Calculated properties

DFT-r2SCAN run on CuLa2Si2 (010) (#12), film thickness 6.3 Å finished: mean density of states in a window of roughly ±0.2 eV centred on E_F = 0.711 states/eV per atom